Relaxed structures from a DFT study of B on Al's site next to Be on Al's site in AlN (P63mc)

They can include metastable forms, forms that only their symmetry keeps from distorting, and reference structures, such as a clean host or a free molecule. Many lattices were held, and may come from another functional. Learned potentials proposed many of the starting structures, and made any amorphous part.

A supercell with the defect (34 Al, 1 B, 1 Be and 36 N atoms, net moment 1 μB), relaxed in r2SCAN:
72
Lattice="-7.7678 -2.6908 -4.9789 7.7678 2.6908 -4.9789 4.6607 -8.0725 4.9789" pbc="T T T"
N -1.537 -0.894 -8.118
N 1.539 -0.904 -8.047
Al -0.028 -1.773 -7.448
N -1.552 -4.511 -5.57
N 1.53 -4.466 -5.559
N 4.639 -4.479 -5.56
N -2.656 -1.792 -5.56
N 3.075 -1.783 -5.56
N 4.675 0.911 -5.644
N -0.136 -1.703 -5.506
Al 1.552 -6.283 -4.978
Al 4.649 -6.282 -4.981
Al -3.069 -3.599 -4.95
Al -0.036 -3.565 -4.969
Al 3.091 -3.579 -4.968
Al 1.523 -0.864 -4.965
Al 4.652 -0.876 -4.998
Al 6.225 1.794 -5.018
B -1.491 -0.883 -4.937
N -1.539 -0.892 -3.287
N -4.664 -6.277 -3.076
N -1.549 -6.291 -3.069
N 1.561 -6.302 -3.055
N 4.637 -6.289 -3.066
N -3.111 -3.592 -3.076
N -0.002 -3.594 -3.076
N 3.099 -3.58 -3.065
N 6.201 -3.589 -3.072
N 1.559 -0.876 -3.07
N 4.665 -0.873 -3.077
N 7.765 -0.881 -3.068
Al -3.114 -1.763 -2.599
Al -3.112 -7.18 -2.484
Al 3.11 -7.224 -2.455
Al 6.22 -7.173 -2.51
Al -4.673 -4.483 -2.486
Al -1.553 -4.492 -2.482
Al 1.551 -4.501 -2.48
Al 4.648 -4.494 -2.483
Al 7.765 -4.494 -2.505
Al -0.006 -1.784 -2.543
Al 3.109 -1.779 -2.488
Al 6.212 -1.796 -2.494
Al 9.316 -1.796 -2.489
Al 4.714 0.927 -2.499
Al -0.002 -7.206 -2.447
N -0.035 -7.249 -0.552
N 6.228 -7.167 -0.603
N -1.558 -4.485 -0.582
N 1.56 -4.54 -0.577
N 4.642 -4.523 -0.581
N 7.769 -4.492 -0.596
N 10.874 -4.492 -0.635
N 0.015 -1.786 -0.631
N 3.128 -1.766 -0.583
N -1.508 -9.813 -0.545
N 3.12 -7.39 -0.519
Al 1.542 -6.387 0.014
Al -1.563 -6.283 0.005
Al 4.656 -6.333 0.01
Al 7.787 -6.283 -0.011
Al 0.01 -3.588 -0.004
Al 3.102 -3.597 0.002
Al 6.21 -3.619 0.006
Al 1.566 -0.859 0.003
Be -0.353 -8.766 0.157
N -0.024 -8.957 1.818
N 1.552 -6.282 1.904
N 4.682 -6.282 1.905
N 7.804 -6.294 1.904
Al 3.116 -7.189 2.431
Al 6.246 -7.156 2.535

A supercell with the defect (34 Al, 1 B, 1 Be and 36 N atoms, net moment 1 μB), relaxed in HSE06:
72
Lattice="-7.7678 -2.6908 -4.9789 7.7678 2.6908 -4.9789 4.6607 -8.0725 4.9789" pbc="T T T"
N -1.537 -0.894 -8.12
N 1.538 -0.904 -8.045
Al -0.029 -1.772 -7.445
N -1.552 -4.512 -5.57
N 1.528 -4.464 -5.558
N 4.638 -4.479 -5.559
N -2.646 -1.793 -5.561
N 3.074 -1.782 -5.56
N 4.675 0.912 -5.646
N -0.142 -1.696 -5.501
Al 1.552 -6.283 -4.978
Al 4.647 -6.282 -4.981
Al -0.037 -3.562 -4.969
Al 3.09 -3.578 -4.968
Al 1.522 -0.863 -4.965
Al 4.652 -0.875 -5
Al 6.225 1.794 -5.019
Al -3.068 -3.602 -4.95
B -1.48 -0.882 -4.938
N -1.537 -0.892 -3.296
N -4.664 -6.277 -3.075
N -1.549 -6.291 -3.068
N 1.561 -6.303 -3.053
N 4.636 -6.29 -3.065
N -3.111 -3.591 -3.076
N -0.002 -3.594 -3.076
N 3.098 -3.58 -3.064
N 6.201 -3.589 -3.072
N 1.559 -0.875 -3.069
N 4.665 -0.873 -3.077
N 7.765 -0.88 -3.066
Al -3.113 -1.761 -2.602
Al -3.113 -7.18 -2.484
Al 3.11 -7.226 -2.454
Al 6.22 -7.172 -2.511
Al -4.674 -4.483 -2.485
Al -1.553 -4.492 -2.481
Al 1.551 -4.501 -2.479
Al 4.648 -4.494 -2.483
Al 7.765 -4.495 -2.506
Al -0.006 -1.784 -2.544
Al 3.109 -1.779 -2.488
Al 6.212 -1.796 -2.494
Al 9.316 -1.796 -2.489
Al 4.715 0.927 -2.503
Al -0.003 -7.207 -2.447
N -0.036 -7.252 -0.551
N 6.229 -7.166 -0.603
N -1.558 -4.484 -0.581
N 1.56 -4.542 -0.576
N 4.641 -4.524 -0.58
N 7.769 -4.492 -0.596
N 10.874 -4.492 -0.637
N 0.015 -1.786 -0.632
N 3.128 -1.766 -0.582
N -1.508 -9.812 -0.544
N 3.121 -7.399 -0.516
Al 1.542 -6.39 0.014
Al -1.564 -6.283 0.005
Al 4.656 -6.335 0.009
Al 7.788 -6.283 -0.011
Al 0.011 -3.588 -0.004
Al 3.102 -3.597 0.002
Al 6.211 -3.619 0.006
Al 1.566 -0.859 0.004
Be -0.36 -8.762 0.159
N -0.025 -8.957 1.815
N 1.552 -6.282 1.904
N 4.682 -6.282 1.906
N 7.805 -6.294 1.904
Al 3.116 -7.191 2.428
Al 6.246 -7.155 2.536

A supercell with the defect (34 Al, 1 B, 1 Be and 36 N atoms, net moment 1 μB), relaxed in PBEsol:
72
Lattice="-7.7678 -2.6908 -4.9789 7.7678 2.6908 -4.9789 4.6607 -8.0725 4.9789" pbc="T T T"
N -1.541 -0.893 -8.117
N 1.536 -0.907 -8.045
Al -0.033 -1.773 -7.445
N -1.556 -4.511 -5.571
N 1.527 -4.463 -5.558
N 4.64 -4.481 -5.56
N 3.07 -1.782 -5.559
N 4.676 0.911 -5.649
N -2.671 -1.773 -5.544
N -0.156 -1.697 -5.502
Al 1.555 -6.282 -4.979
Al 4.656 -6.284 -4.981
Al -3.072 -3.581 -4.953
Al -0.041 -3.562 -4.97
Al 3.091 -3.579 -4.968
Al 1.518 -0.863 -4.966
Al 4.651 -0.874 -4.997
Al 6.223 1.794 -5.016
B -1.507 -0.877 -4.933
N -1.539 -0.889 -3.296
N -4.663 -6.277 -3.075
N -1.547 -6.292 -3.068
N 1.563 -6.302 -3.054
N 4.638 -6.291 -3.066
N -3.111 -3.593 -3.073
N -0.004 -3.594 -3.075
N 3.099 -3.58 -3.064
N 6.203 -3.59 -3.072
N 1.556 -0.876 -3.071
N 4.662 -0.87 -3.074
N 7.765 -0.88 -3.067
Al -3.109 -1.762 -2.603
Al -3.112 -7.181 -2.485
Al 0 -7.207 -2.45
Al 3.11 -7.225 -2.451
Al 6.223 -7.173 -2.515
Al -4.673 -4.483 -2.486
Al -1.555 -4.493 -2.482
Al 1.55 -4.5 -2.48
Al 4.649 -4.495 -2.484
Al 7.768 -4.496 -2.508
Al -0.011 -1.782 -2.544
Al 3.108 -1.779 -2.488
Al 6.21 -1.795 -2.495
Al 9.316 -1.796 -2.49
Al 4.712 0.93 -2.477
N -0.028 -7.258 -0.554
N 6.23 -7.166 -0.606
N -1.559 -4.488 -0.579
N 1.56 -4.542 -0.575
N 4.641 -4.525 -0.58
N 7.771 -4.492 -0.597
N 10.878 -4.491 -0.636
N 0.014 -1.786 -0.631
N 3.128 -1.765 -0.582
N -1.495 -9.814 -0.544
N 3.121 -7.4 -0.513
Al 1.546 -6.387 0.011
Al -1.559 -6.289 0.004
Al 4.655 -6.336 0.008
Al 7.79 -6.284 -0.012
Al 0.01 -3.588 -0.005
Al 3.103 -3.594 0.001
Al 6.208 -3.62 0.005
Al 1.564 -0.862 0.003
Be -0.317 -8.784 0.144
N -0.02 -8.959 1.811
N 1.554 -6.281 1.904
N 4.684 -6.283 1.905
N 7.804 -6.295 1.901
Al 3.117 -7.191 2.43
Al 6.248 -7.156 2.534

A supercell with the defect (34 Al, 1 B, 1 Be and 36 N atoms, net moment 1 μB), relaxed in RPBE:
72
Lattice="-7.7678 -2.6908 -4.9789 7.7678 2.6908 -4.9789 4.6607 -8.0725 4.9789" pbc="T T T"
N -1.541 -0.893 -8.116
N 1.536 -0.907 -8.045
Al -0.032 -1.773 -7.445
N -1.557 -4.509 -5.57
N 1.527 -4.463 -5.558
N 4.641 -4.481 -5.559
N 3.071 -1.783 -5.558
N 4.676 0.911 -5.648
N -2.682 -1.772 -5.544
N -0.153 -1.698 -5.502
Al 1.555 -6.282 -4.979
Al 4.657 -6.284 -4.982
Al -3.075 -3.584 -4.952
Al -0.04 -3.562 -4.97
Al 3.091 -3.58 -4.968
Al 1.518 -0.863 -4.967
Al 4.651 -0.874 -4.997
Al 6.223 1.793 -5.016
B -1.505 -0.877 -4.934
N -1.539 -0.89 -3.292
N -4.663 -6.277 -3.075
N -1.547 -6.291 -3.068
N 1.563 -6.302 -3.055
N 4.639 -6.291 -3.066
N -3.112 -3.593 -3.073
N -0.003 -3.594 -3.074
N 3.099 -3.58 -3.064
N 6.203 -3.59 -3.072
N 1.556 -0.876 -3.07
N 4.662 -0.87 -3.074
N 7.765 -0.88 -3.066
Al -3.11 -1.762 -2.602
Al -3.111 -7.181 -2.485
Al 3.11 -7.224 -2.452
Al 6.224 -7.173 -2.515
Al -4.673 -4.484 -2.486
Al -1.555 -4.493 -2.482
Al 1.551 -4.5 -2.48
Al 4.65 -4.495 -2.485
Al 7.768 -4.497 -2.509
Al -0.01 -1.782 -2.544
Al 3.108 -1.779 -2.488
Al 6.21 -1.795 -2.495
Al 9.316 -1.796 -2.49
Al 4.709 0.93 -2.482
Al 0 -7.207 -2.45
N -0.027 -7.26 -0.553
N 6.23 -7.166 -0.606
N -1.558 -4.488 -0.579
N 1.56 -4.543 -0.575
N 4.641 -4.524 -0.58
N 7.771 -4.491 -0.598
N 10.878 -4.491 -0.636
N 0.014 -1.786 -0.631
N 3.127 -1.766 -0.582
N -1.492 -9.815 -0.544
N 3.12 -7.396 -0.514
Al 1.546 -6.387 0.011
Al -1.558 -6.29 0.003
Al 4.655 -6.335 0.007
Al 7.79 -6.284 -0.012
Al 0.01 -3.588 -0.004
Al 3.102 -3.594 0.001
Al 6.209 -3.619 0.005
Al 1.564 -0.862 0.003
Be -0.322 -8.782 0.145
N -0.018 -8.96 1.809
N 1.554 -6.281 1.904
N 4.684 -6.283 1.906
N 7.803 -6.294 1.901
Al 3.117 -7.191 2.43
Al 6.248 -7.156 2.534
